DFT-PBEsol run on a single Ag adatom on monolayer 1T-HfSe2 (remark: the same calculation in r2SCAN+rVV10 missed its lab check on metal adatoms) finished: adsorption energy from the free atom (negative if bound) = -1.749 eV
HSE06 on r2SCAN geometries run on amorphous In-Ga oxide (In:Ga = 1:2), O atom (bonded to 2 In and 2 Ga; 2.92 Å from the defect) at interstitial H (charge -1; as H on metal; nearest metals Ga at 1.6 Å, In at 2.5 Å, Ga at 2.7 Å, Ga at 2.8 Å and In at 3.5 Å) (remark: such values missed their lab check; a learned potential made the glass; usually not the lowest form at this charge; includes a lasting rearrangement of the glass) finished: quadrupole coupling C_Q of ¹⁷O = 4.03 MHz
r2SCAN+rVV10 run on hydroxylated monoclinic ZrO2(001), with 7.5 bridging OH per nm², band of the bend of OH bonded to two Zr (the highest in wavenumber of 4 such; 3 modes per cell) at the reacting site before the step O-H* + SiMe3(NMe2) → O-SiMe3* + HNMe2, 1.1 nm² cell (remark: such values missed their lab check in r2SCAN+rVV10) finished: harmonic wavenumber (intensity-weighted mean) = 1033 cm-1, harmonic wavenumber with D in place of H = 749 cm-1
r2SCAN+rVV10 run on antipolar Pbca phase of HfO₂ with La and V substituted on 9.38% and 9.38% of the cation sites, respectively, stress-free, one quasi-random Hf26La3V3O64 cell (remark: not checked against measurements) finished: theoretical band gap (counting any defect levels) = 1.5 eV